Computed values

Calculations on Ba$_2$SH$_2$ (space group P$\bar{3}$m1) (pressurized to 1.5 GPa) with DFT (r2SCAN) yield a min. optical phonon freq. at Γ (imag. as negative) of 74.85 cm⁻¹, an average electronic part of the relative permittivity of 3.949, an isotropically averaged refractive index n(λ → ∞) of 1.987 and a n$_e$ − n$_o$ of 0.007. Calculations on B$_2$CSe (space group I$\bar{4}$2d) with DFT (PBEsol) yield a bulk modulus B$_0$ of 199 GPa. Calculations on Ga$_2$Ni$_2$RuCuMo$_2$ (space group C222) with DFT (PBEsol) (remark: without LO-TO splitting) yield a highest optical phonon frequency at Γ of 283 cm⁻¹. With DFT (r2SCAN), we obtain for Al$_2$In$_2$PAs$_3$ (space group P3m1) (remark: without LO-TO splitting) a highest optical phonon frequency at Γ of 420 cm⁻¹. With r2SCAN+rVV10, we obtain for Bi4Se2S (space group R-3m) (at 1.5 GPa) a mean atomic volume of 29 Å^3/atom. With DFT (PBEsol), we obtain for Cs3AuI2 (space group I4/mmm) a m$_h$* (harmonic average over directions) of 1.121 m0, an arithmetic mean of the Voigt and Reuss shear moduli of 4.44 GPa, a Young's modulus (Voigt–Reuss–Hill average) of 11.57 GPa, a C11 of 15.61 GPa and a C12 of 11.56 GPa. With GFN1-xTB (tight binding), we obtain for Ga$_2$InP$_2$As (space group I$\bar{4}$m2) (pressurized to 0.5 GPa) a min. optical phonon freq. at Γ (imag. as negative) of 61.07 cm⁻¹. Calculations on PdPtSi$_4$ (space group P4/mmm) with DFT (LDA) yield a min. optical phonon freq. at Γ (imag. as negative) of 85.61 cm⁻¹.